PBE run on rutile VO2(100), film thickness 11.3 Å finished: density of states within about 0.2 eV of the Fermi energy = 0.639 states/eV per atom
PBEsol run on VReB4(11-20) (No. 187), film thickness 5.7 Å finished: density of states within about 0.2 eV of the Fermi energy = 0.560 states/eV per atom
r2SCAN run on NbWSe4 (No. 8), sheet, 2L finished: density of states within about 0.2 eV of the Fermi energy = 0.487 states/eV per atom
PBE+rVV10L run on beta-MoGe2(001), film thickness 16.4 Å finished: density of states within about 0.2 eV of the Fermi energy = 0.499 states/eV per atom
PBE run on PdPtSi2(100) (No. 31), film thickness 3.6 Å finished: density of states within about 0.2 eV of the Fermi energy = 0.630 states/eV per atom
PBEsol run on L12 Au3Li(111), film thickness 6.9 Å (remark: doubtful) finished: density of states within about 0.2 eV of the Fermi energy = 0.411 states/eV per atom
PBEsol run on NiCu (No. 187) (remark: doubtful) finished: density of states within about 0.2 eV of the Fermi energy = 0.835 states/eV per atom
PBEsol run on Cu2Sb-type MnAlGe (P4/nmm), (100) surface, 5.8 Å film finished: density of states within about 0.2 eV of the Fermi energy = 0.791 states/eV per atom, spin polarization near the Fermi level = -23.14 %, largest local magnetic moment (spin contribution) = 2.424 μ_B